Calculated properties

A surface O atom (bonded to 3 Al; accepting an H bond from O; 2.9 Å below the adsorbate-free surface's top heavy atom) beside the adsorbed product of the step O-H* + Si2Cl6 → O-Si(SiCl3)Cl2* + HCl (SiCl3 = trichlorosilyl) on OH-terminated amorphous Al$_2$O$_3$ (7.2 OH nm⁻²) (at a coverage of 0.90/nm²) was studied in HSE06 ΔSCF on r²SCAN+rVV10 geometries (remark: its lab check passed, but had no case like this; one small patch, and a learned potential made the glass; the surface is metastable, as it has a lower form; the product may have lower forms), where its O 1s core-level binding energy (CLBE, from the surface's pre-adsorption vacuum level, aligned to one measured peak) equals 535.91 eV and its ΔBE(O 1s) vs. the substrate peak equals -0.08 eV.

Within r²SCAN ΔSCF on r²SCAN+rVV10 geometries, a surface O atom (bonded to H and Hf, and to Hf of the adsorbate; accepting an H bond from O, donating an H bond to O; 2.3 Å below the adsorbate-free surface's top heavy atom) beside the adsorbed product of the step O-H* + O-Hf(C5H5)(NMe2)2* → (O)2Hf(C5H5)(NMe2)* + HNMe2 (earlier: HfCp(NMe2)3 binds at O-H and loses NMe2 as HNMe2) on OH-terminated amorphous HfO$_2$ (6.7 OH nm⁻²) (at a coverage of 0.84/nm²) (remark: its lab check passed, but had no case like this; one small patch, and a learned potential made the glass; the product may have lower forms) is found to have an O 1s core-level binding energy (CLBE, from the surface's pre-adsorption vacuum level, aligned to one measured peak) of 536.01 eV, a ΔBE(O 1s) vs. the substrate peak of 1.66 eV, an O 1s CLS in the initial-state approximation, relative to the substrate peak of 0.87 eV and a final-state (screening) contribution to the O 1s binding energy shift from the substrate line of 0.79 eV.

Within r²SCAN ΔSCF on r²SCAN+rVV10 geometries, a surface O atom (bonded to H and Si, and to Hf of the adsorbate; level with the adsorbate-free surface's top heavy atom) beside the adsorbed product of the step O-Hf(NEtMe)3* + AcOH → O-Hf(NEtMe)2(OAc)* + HNEtMe (earlier: Hf(NEtMe)4 binds at O-H and loses NEtMe as HNEtMe) on hydroxylated α-cristobalite SiO$_2$(101) (single silanols, 4.9 OH/nm²) (at a coverage of 0.61/nm²) (remark: its lab check passed, but had no case like this; the product may have lower forms) is found to have an O 1s core-level binding energy (CLBE, from the surface's pre-adsorption vacuum level, aligned to one measured peak) of 538.84 eV, a ΔBE(O 1s) vs. the substrate peak of 0.87 eV, an O 1s CLS in the initial-state approximation, relative to the substrate peak of 0.73 eV and a final-state (screening) contribution to the O 1s binding energy shift from the substrate line of 0.14 eV.

A surface O atom (bonded to H and Zr, and to Zr of the adsorbate; 0.4 Å above the adsorbate-free surface's top heavy atom) beside intact adsorbed ZrCp(NMe2)3 on OH-terminated m-ZrO$_2$($\bar{1}$11) (4.5 bridging OH nm⁻²) (at a coverage of 0.75/nm²) was studied in HSE06 ΔSCF on r²SCAN+rVV10 geometries (remark: its lab check passed, but had no case like this; partly dissociated, with a bond stretched by over 18%; a bond of the surface opens), where its O 1s core-level binding energy (CLBE, from the surface's pre-adsorption vacuum level, aligned to one measured peak) equals 535.90 eV and its ΔBE(O 1s) vs. the substrate peak equals 1.27 eV.